Computed values

Task: estimate the r²SCAN result for tetragonal PdCuAsO [P4/nmm].
Answer: DOS within ~0.2 eV of EF 0.531 states/eV per atom

Q: What does GGA-PBEsol give for the (10-10) surface of NiAuSn6 [R-3] (5.5 Å film) (remark: doubtful)?
A: The DOS within ~0.2 eV of EF is 0.473 states/eV per atom.

Q: What does WC give for a (001)-oriented film of HfCoAl2 (about 13 Å thick (on the ordered crystal's own axes), with Sn for the outermost Al)?
A: The DOS within ~0.2 eV of EF is 0.709 states/eV per atom.

Task: estimate the GGA-PBEsol result for BaGa2Si2 [Cmcm].
Answer: DOS within ~0.2 eV of EF 0.178 states/eV per atom

Task: estimate the r2SCAN+rVV10+SOC result for trigonal LaYZn2In2 [P-3m1].
Answer: DOS within ~0.2 eV of EF 0.519 states/eV per atom

Q: What does HISS give for the monoclinic CuP4(010) surface [P21/c] (4.8 Å film)?
A: The DOS within ~0.2 eV of EF is 0.302 states/eV per atom.

Q: What does optB88-vdW give for a (110)-oriented film of PtAl (about 9 Å thick)?
A: The DOS within ~0.2 eV of EF is 0.391 states/eV per atom.

Q: What does LDA give for the monoclinic ordered Hf0.5Ti0.5Ni(010) surface [P21/m] (5.9 Å film)?
A: The DOS within ~0.2 eV of EF is 1.186 states/eV per atom.